When Au on the Mg site (Au<sub>Mg</sub>) (site 2 of 2) in ordered Mg<sub>0.4</sub>Cd<sub>0.4</sub>Hg<sub>0.2</sub>S (P1) (substituted fraction x = 1/6) is calculated with r²SCAN, the lattice constant a is 4.149 Å, the lattice parameter b is 5.695 Å, the unit-cell parameter c is 10.86 Å, the average distance from the dopant site to its 4 nearest neighbors is 2.501 Å and the change in average atomic volume is -0.183 %.
When AgCuIn<sub>2</sub>Te<sub>3</sub>S (Cm) is calculated with N12, the volume is 29 Å³/atom.
We ran HSE06 on Pb substituting for Bi in IrBiS (Pca21) (1 in 8) and found that its calculated largest E<sub>g</sub> near the Fermi energy is 0.941 eV and its calculated gap between the highest occupied and lowest unoccupied levels is 0.000 eV.
We ran r²SCAN on TiAlCu<sub>6</sub> (Pmm2) and found that its calculated energy band gap is 0.0 eV.
When Cl on the Br site (Cl<sub>Br</sub>) (site 1 of 3) in MoBr<sub>4</sub> (C2/m) (substituted fraction x = 1/24) is calculated with rVV10, the calculated gap between the highest occupied and lowest unoccupied levels is 0.000 eV.
When a Ti<sub>6</sub>VRh<sub>5</sub>(010) slab (Cmmm) (19.3 Å thick) is calculated with HSE06 (remark: doubtful: it includes the strain energy of another functional's geometry), the specific surface energy is 1.9 J m-2.
We ran HSE06 on a LaAg<sub>3</sub>Sb<sub>2</sub>(10-10) slab (P-3m1) (16.0 Å thick) (remark: doubtful: it includes the strain energy of another functional's geometry) and found that its specific surface energy is 0.8 J m-2.
We ran EAM (force field) on TiTa<sub>4</sub>Mo<sub>5</sub> (P4/mmm) and found that its volume is 17 Å³/atom.
We ran PET-OMAD-S (machine-learned potential) on the (110) surface of YZn4Ga2 (Cmmm) (11.6 Å film) and found that its specific surface energy is 1.2 J m-2.
When the (100) surface of La3PtTe2 (I4/mmm) (4.5 Å film) is calculated with r²SCAN, the mean nearest-neighbour distance is 2.903 Å, the film thickness measured between the outermost atomic centers is 3.106 Å and the smallest interatomic separation is 2.737 Å.
When Cd on the Tl site (Cd<sub>Tl</sub>) in TlPO<sub>4</sub> (Cmcm) (substituted fraction x = 1/6) is calculated with HSE06 (remark: doubtful: it includes the strain energy of another functional's geometry), the substitution energy E<sub>sub</sub> is 0.9 eV.
We ran HSE06 on TmAl3B4O12 (R32) (remark: doubtful) and found that its calculated largest E<sub>g</sub> near the Fermi energy is 4.615 eV.
When an Y<sub>2</sub>PdAs<sub>2</sub>(11-20) slab (P6<sub>3</sub>mc) (8.5 Å thick) is calculated with HISS, the calculated energy band gap is 0.6 eV.
We ran r2SCAN+D3(BJ)-ATM on a Rb<sub>4</sub>Hg<sub>2</sub>O(010) slab (C2/m) (6.3 Å thick) and found that its density of electronic states g(E) within roughly 0.2 eV on either side of the Fermi level is 0.638 states/eV per atom.
When a slab model of the (001) surface of MgHf<sub>4</sub>N<sub>5</sub> (t<sub>film</sub> ≈ 9 Å, surface ∥ parent {100}_cubic, outermost Mg → Zn) is calculated with PBEsol, the electron work function is 2.1 eV.
We ran r²SCAN on La<sub>3</sub>NTeSe (P2<sub>1</sub>/m) and found that its E<sub>form</sub> is -1.8 eV/atom.